DFT results

r2SCAN on HSE06 geometries gives an O–H defect pair (O_{N}–H_{i}) in hexagonal boron nitride (at the measured lattice, charge +1, spin 1/2, about Cs symmetry, nucleus: B with 3 N at 1.43 to 1.45 Å, 2.97 Å from the atom with the most spin, mean of 2 alike) a ¹¹B quadrupolar coupling constant C_Q of 3.70 MHz and a Voronoi atomic spin population ρ of 0.008 electrons.